AlMoPt6 intermetallic in P4/mmm by r²SCAN → calculated energy band gap 0.00 eV
HfSSe in Pnma by DD-RSH-CAM → calculated energy band gap 1.48 eV
TiVGe in P4/nmm by WC → calculated energy band gap 0.00 eV
InGa3P2As2 in P3m1, under 4 GPa pressure by MGGAC → calculated energy band gap 1.86 eV